{"formula": "SrF2(111) covered by PtTe2(0001)", "xc": "r2SCAN+rVV10", "minimum atom–atom distance between film and substrate [Å]": 3.59, "potential step due to the interface dipole [eV]": -0.0158}
{"formula": "Fm-3m Ni(111) on R-3m AgScO2(0001)", "xc": "r2SCAN+rVV10", "minimum atom–atom distance between film and substrate [Å]": 2.50, "potential step due to the interface dipole [eV]": 1.07}
{"formula": "BaMoO4(101) covered by VTc(111)", "xc": "r2SCAN+rVV10", "minimum atom–atom distance between film and substrate [Å]": 1.77, "potential step due to the interface dipole [eV]": 2.55}
{"formula": "tetragonal GeO2(110) covered by Cu(110)", "xc": "r2SCAN+rVV10", "minimum atom–atom distance between film and substrate [Å]": 1.97, "potential step due to the interface dipole [eV]": -1.71}
{"formula": "Ti2O3(0001) covered by Al(111), lattice match 3", "xc": "r2SCAN+rVV10", "minimum atom–atom distance between film and substrate [Å]": 2.86}
{"formula": "Pm-3m PrMg(100) on F-43m BeSe(110)", "xc": "r2SCAN+rVV10", "minimum atom–atom distance between film and substrate [Å]": 2.81, "potential step due to the interface dipole [eV]": -1.46}
{"formula": "Fm-3m Al(110) on Pnma BiCuS2(100), fit 3", "xc": "r2SCAN+rVV10", "minimum atom–atom distance between film and substrate [Å]": 2.28, "potential step due to the interface dipole [eV]": 0.152}
{"formula": "In6S7(001) covered by La2BiO2(103)", "xc": "r2SCAN+rVV10", "minimum atom–atom distance between film and substrate [Å]": 2.89, "potential step due to the interface dipole [eV]": -0.911}
{"formula": "Cu2ZnSiS4(010) covered by YSe(100)", "xc": "r2SCAN+rVV10", "minimum atom–atom distance between film and substrate [Å]": 2.52, "potential step due to the interface dipole [eV]": -0.863}
{"formula": "AlP(100) covered by W2B(001)", "xc": "r2SCAN+rVV10", "minimum atom–atom distance between film and substrate [Å]": 2.26, "potential step due to the interface dipole [eV]": -0.890}
{"formula": "ZnAl2O4(100) covered by Pt(100), lattice match 4", "xc": "r2SCAN+rVV10", "minimum atom–atom distance between film and substrate [Å]": 2.08, "potential step due to the interface dipole [eV]": 1.12}
{"formula": "cubic CdSe(110) covered by Ta2Se(001)", "xc": "r2SCAN+rVV10", "minimum atom–atom distance between film and substrate [Å]": 3.48, "potential step due to the interface dipole [eV]": -0.650}